DFT results

According to optB88-vdW//r²SCAN+rVV10, the reaction O-[C3H9Si]* + MoO2Cl2 → O-MoO2Cl* + [C3H9Si]Cl at a full inhibitor layer of hexamethyldisilazane (bound by SiMe3(NHSiMe3) + H* → SiC3H9* + SiC3H11N; 2.8 per nm²), less one molecule per cell, on amorphous SiO2 with 4.1 OH per 100 Å² of surface (simulation cell cross-section 1.45 nm²) (remark: not checked against measurements; one patch of a glass that a learned potential made; the slab has a lower form) has a transition-state energy (relative to the separated reactants) of 0.89 eV, an activation barrier (from the adsorbed state) of 1.56 eV, a reaction energy (from the separated reactants to the adsorbed products) of -0.42 eV and a reaction energy (from the separated reactants to the separated products) of 0.44 eV.